[PBE] Ba3Ti2SnO9 (space group Cmmm, orthorhombic), under uniaxial strain of +2.4% in the [100] direction, other dimensions fixed: total energy per atom referenced to zero strain = 6.688 meV/atom, uniaxial stress (tension positive) = 6.465 GPa